DFT results

| Crystal | System | Theory | Remark | Smallest distance between an chlorine atom and any copper atom [Å] | Closest Cl-Cl approach [Å] | q_Bader(Cl solute) [e] | Grain boundary expansion relative to the clean boundary, measured along the boundary normal [Å] |
|---|---|---|---|---|---|---|---|
| Cl at the Σ11 (332)[1-10] symmetric tilt grain boundary in fcc Cu | substituting for Cu, 3.34 solute atoms per nm² | DFT (r2SCAN) | the solute changed the boundary's structure | 2.38 | 2.53 | -0.47 | 0.20 |